With SCAN, we obtain for a neutral Sb interstitial in NiSb2 [Pnnm] (24-atom cell, Ni-rich) (remark: doubtful: it includes the strain energy of another functional's geometry) a formation energy E_f of 2.60 eV.
With PBE, we obtain for a neutral Al vacancy defect in Al2YLuO6 [Imm2, orthorhombic] (40 atoms per supercell, pure elements as reference) a formation energy E_f of 11.95 eV.
With vdW-DF2, we obtain for a neutral Hg interstitial in HgBa [Pm-3m, cubic] (32-atom host supercell, Ba-rich regime) (remark: doubtful: it includes the strain energy of another functional's geometry) a formation energy E_f of 2.70 eV.
Calculations on neutral C in an interstitial position in MnLu2S4 thiospinel (28 atoms per supercell, pure elements as reference) with PBE (remark: doubtful: it includes the strain energy of another functional's geometry) yield a formation energy E_f of 3.94 eV.
Calculations on a neutral Al interstitial in In3AlO6 [R3] (40-atom cell, from the pure elements) with LDA (remark: doubtful: it includes the strain energy of another functional's geometry) yield a formation energy E_f of -0.05 eV.
Calculations on a neutral O vacancy defect (next to 1 Ge, 1 Si and 1 Sn) in SnGe2SiO8 [P2, monoclinic] (24 atoms per supercell, pure elements as reference) with MACE-MPA-0 (machine-learned potential) yield a formation energy E_f of 4.06 eV.
With PBE, we obtain for a neutral Mn vacancy defect in NiMnP [P-62m, hexagonal] (27 atoms per supercell, pure elements as reference) a formation energy E_f of 0.55 eV.
With SevenNet-0 (machine-learned potential), we obtain for a neutral Cu interstitial in fluorite CdF2 [Fm-3m] (24-atom cell, F-rich) a formation energy E_f of 2.22 eV.
Calculations on a neutral Mn antisite on the Zn site in Mn2ZnSe4 [I4_1/amd, tetragonal] (28 atoms per supercell, pure elements as reference) with MACE-MPA-0 (machine-learned potential) yield a formation energy E_f of 0.41 eV.
With PBE, we obtain for a neutral Nb vacancy defect in WC-type niobium nitride (N-rich chemical potentials, 36 atoms per supercell, biaxial ε_∥ = -0.8% in (0001)) a formation energy E_f of 1.11 eV.
With PBEsol, we obtain for a neutral Sc antisite on the In site (site 1 of 3) in InScN2 [Pmm2, orthorhombic] (24 atoms per supercell, pure elements as reference) a formation energy E_f of -4.65 eV.
With RPBE, we obtain for a neutral O vacancy defect in zinc rhodium oxide spinel (56 atoms per supercell, pure elements as reference) (remark: doubtful: it includes the strain energy of another functional's geometry) a formation energy E_f of 2.29 eV.
Calculations on neutral H in an interstitial position in Ga2AsSb [R3m, rhombohedral] (32 atoms per supercell, pure elements as reference) with PET-OMat-S (machine-learned potential) yield a formation energy E_f of 1.01 eV.
With r²SCAN, we obtain for a neutral Pb antisite on the Cd site in CdPb3SSe3 [R3m, rhombohedral] (32 atoms per supercell, pure elements as reference) a formation energy E_f of 0.06 eV.
With PET-MAD-S 1.6 (machine-learned potential), we obtain for a neutral Sb interstitial in LiSb [P4/mmm, tetragonal] (32-atom host supercell, Li-rich regime) a formation energy E_f of 2.60 eV.
With PBE+D3(BJ), we obtain for a neutral Nb-on-W antisite (site 1 of 2) in TaNbW2Se8 [Pmm2] (24-atom cell, from the pure elements) a formation energy E_f of -0.91 eV.
Calculations on a neutral Ge antisite on the Zn site in kesterite ZnCu2GeTe4 (40-atom supercell at +0.8% equibiaxial strain parallel to (001), pure elements as reservoirs) with PET-OMat-S (machine-learned potential) yield a formation energy E_f of 1.46 eV.
Calculations on a neutral Ru antisite on the Al site in B2 ruthenium aluminide (32-atom host supercell, Al-rich regime) with r²SCAN yield a formation energy E_f of 3.98 eV.
With LDA, we obtain for a neutral Sn vacancy defect in SnGeSe2 [Pmc2_1, orthorhombic] (32 atoms per supercell, pure elements as reference) (remark: doubtful: it includes the strain energy of another functional's geometry) a formation energy E_f of 2.04 eV.
With MACE-MPA-0 (machine-learned potential), we obtain for a neutral Ga-on-Al antisite (site 2 of 4) in GaAl2P2As [P1] (24-atom cell, from the pure elements) a formation energy E_f of 0.34 eV.
With PBE, we obtain for a neutral N interstitial in GaInNAs [R3m, rhombohedral] (biaxially strained by -1% in the (0001) plane (ordered-cell indices), supercell of 28 atoms, chemical potentials of the pure elements) a formation energy E_f of 2.38 eV.
Calculations on a neutral K vacancy defect (site 1 of 2) in Au2K3Rb3O2 [P-4m2, tetragonal] (30 atoms per supercell, pure elements as reference) with PET-OMat-S+D3(BJ) (machine-learned potential) yield a formation energy E_f of 1.52 eV.
Calculations on neutral H in an interstitial position in MoW4S10 [Cm, monoclinic] (30 atoms per supercell, pure elements as reference) with rVV10 yield a formation energy E_f of 1.79 eV.
Calculations on a neutral Ga antisite on the As site in CuAu-ordered AlGaAs2 (32 atoms per supercell, pure elements as reference) with PBE+D3(BJ) (remark: doubtful: it includes the strain energy of another functional's geometry) yield a formation energy E_f of 2.68 eV.
With PET-OMat-S+D3(BJ) (machine-learned potential), we obtain for a neutral H interstitial in Ga4TeSe2S [P3m1] (32-atom cell, from the pure elements) a formation energy E_f of 1.17 eV.
Calculations on a neutral Lu vacancy defect in InLuLi2 [Fm-3m, cubic] (32 atoms per supercell, pure elements as reference) with revPBE (remark: doubtful: it includes the strain energy of another functional's geometry) yield a formation energy E_f of 0.13 eV.
Calculations on a neutral Ti vacancy (next to 8 Al, 2 Ta and 2 Ti) in TiTaAl2 [C2/m] (36-atom cell, from the pure elements) with r2SCAN+SOC (remark: doubtful: it includes the strain energy of another functional's geometry) yield a formation energy E_f of 2.37 eV.
With MACE-MPA-0 (machine-learned potential), we obtain for a neutral Br vacancy in Cs5Cl3Br2 [Cmmm] (30-atom cell, from the pure elements) a formation energy E_f of 3.20 eV.
With r²SCAN, we obtain for a neutral Ge antisite on the Si site (4-fold site) in Si2CGe [P3m1, trigonal] (36 atoms per supercell, pure elements as reference) a formation energy E_f of 0.57 eV.
Calculations on neutral Li in an interstitial position in SnSi3 [P-4m2, tetragonal] (32-atom host supercell, Si-rich regime) with PBE yield a formation energy E_f of 0.07 eV.
Calculations on a neutral Al vacancy defect in Al2GaAs3 [Imm2, orthorhombic] (30 atoms per supercell, pure elements as reference) with PBEsol yield a formation energy E_f of 3.92 eV.
Calculations on a neutral Hf vacancy defect in Hf2CO [R-3m, rhombohedral] (28 atoms per supercell, pure elements as reference) with SevenNet-0 (machine-learned potential) yield a formation energy E_f of 1.73 eV.